- CuC3NH4I, neutral antisite nitrogen on the carbon sublattice (next to 1 H) in a sheet, 40-atom cell: HISS calculated largest energy gap near the Fermi level 2.325 eV, calculated HOMO-LUMO energy gap ΔEHL 2.325 eV, total spin moment ms of the cell 1 μ_B, largest single-site spin moment (m_max) 0.267 μ_B
- LaCo2SiP (space group I4mm): r2SCAN volume 15.8 Å³ per atom
- ScAu3O6 (space group P-1): BLYP calculated largest energy gap near the Fermi level 0.994 eV, calculated HOMO-LUMO energy gap ΔEHL 0.994 eV
- CuTlTe2 (space group Fdd2): PBEsol a-axis length 8.829 Å, unit cell dimension b 8.857 Å, c 12.55 Å, ρ_calc 7.082 g/cm³, average nearest-neighbor distance 2.634 Å, average distance from Tl to its 4 nearest neighbors 2.899 Å
- LaYMg2Cd4 (space group P4/mmm): r2SCAN mean density of states in a window of roughly ±0.4 eV centred on EF 0.351 states/eV per atom, isotropic shear modulus μ (Hill approximation) 27.02 GPa, E_VRH 69.75 GPa, elastic tensor component C11 99.80 GPa, elastic tensor component C12 22.52 GPa, elastic tensor component C13 44.58 GPa
- In2TeMoO8 (space group Cmmm), (010) slab, 10.4 Å film: HISS calculated bandgap energy 0.75 eV
- Bi2SSeI2 (space group Pm), nanosheet, 3 layers: HSE06+D3 (remark: doubtful) ionization potential (IP) 6.31 eV
- Y3AuAl3Si2 (space group P-62m): PBEsol (remark: without LO-TO splitting) highest-frequency Γ mode without LO–TO splitting 306 cm^-1